First-principles data

DD-PBE0 on HSE06 geometries predicts that Ga on Al's site next to a vacancy of N in wurtzite AlN (space group P63mc) (charge 0, spin 1/2, about C1 symmetry, nucleus: Al with 3 N at 1.87 to 1.90 Å, 3.13 Å from the atom with the most spin) has a ²⁷Al quadrupolar coupling constant of 11.8 MHz and a net unpaired spin inside the atomic Voronoi polyhedron of 0.142 electrons.
r²SCAN on HSE06 geometries predicts that a magnesium–hafnium defect pair (MgAl–HfAl) in alpha-Al2O3 (space group R-3c, no. 167) (charge +1, spin 1/2, about C1 symmetry, nucleus: Al with 6 O at 1.81 to 2.00 Å, 1.84 Å from the atom with the most spin) has a ²⁷Al quadrupolar coupling constant of -3.55 MHz and a net unpaired spin inside the atomic Voronoi polyhedron of -0.007 electrons.